DFT results

orthorhombic HgC<sub>10</sub>N<sub>2</sub>H<sub>8</sub>Br<sub>2</sub> [Cmmm] was studied in HSE06 hybrid DFT, where its computed least direct gap equals 3.02 eV, its computed band gap with spin-orbit coupling equals 2.56 eV and its computed least direct gap with spin-orbit coupling equals 2.96 eV.

Within r2SCAN meta-GGA, monoclinic NaCuRe<sub>2</sub>O<sub>8</sub> [C2/m] is found to have a computed least direct gap of 1.18 eV and a computed band gap with spin-orbit coupling of 1.16 eV.

tetragonal Ag<sub>2</sub>CdGeO<sub>4</sub> [I-4] was studied in HSE06 hybrid DFT, where its computed least direct gap equals 1.58 eV, its computed band gap with spin-orbit coupling equals 0.83 eV and its computed least direct gap with spin-orbit coupling equals 1.55 eV.

monoclinic CaAsP [C2] was studied in HSE06 hybrid DFT, where its computed least direct gap equals 1.25 eV and its computed band gap with spin-orbit coupling equals 0.98 eV.

MgFe4(PO4)4 [Pm] was studied in HSE06 hybrid DFT, where its computed least direct gap equals 2.57 eV.

Within HSE06 hybrid DFT, triclinic Gd<sub>2</sub>SiO<sub>4</sub>(CO<sub>3</sub>) [P-1] is found to have a computed least direct gap of 6.81 eV.

rhombohedral RbSmS<sub>2</sub> [R-3m] was studied in HSE06 hybrid DFT (remark: 4f levels left out), where its computed least direct gap equals 3.72 eV.

Within r2SCAN+U, rhombohedral Lu<sub>2</sub>NiGeO<sub>6</sub> [R-3] is found to have a computed least direct gap of 4.06 eV.